{"formula": "Ge1 Hf1 Si3 Ti1", "sg": "Cm", "case": "Mg substitutional on Ti (Mg_Ti) (site 1 of 2), on 1 of 4 sublattice sites", "xc": "r2SCAN meta-GGA", "lattice constant a [Å]": 7.303, "cell parameter along the b axis [Å]": 7.281, "c-axis lattice parameter [Å]": 7.402, "average distance from the impurity site to the 10 nearest atoms [Å]": 2.749, "atomic volume change ΔΩ/Ω0 [%]": 1.707}
{"formula": "Al1 Nb1 Ru2 (110) surface", "sg": "P4/mmm", "case": "t_film = 4.4 Å", "xc": "DFT-LDA", "DOS near EF (about ±0.2 eV) [states/eV per atom]": 1.010}
{"formula": "Al4 C5 Zr2", "sg": "R-3m", "xc": "GGA-PBEsol", "lattice constant a [Å]": 3.331, "c-axis lattice parameter [Å]": 40.83}
{"formula": "SrCaSbI", "sg": "P4/mmm", "case": "(110) surface, 16.5 Å film", "xc": "PBE+D3(BJ)", "remark": "doubtful: it includes the strain energy of another functional's geometry", "γ_surf [J m⁻²]": 0.40}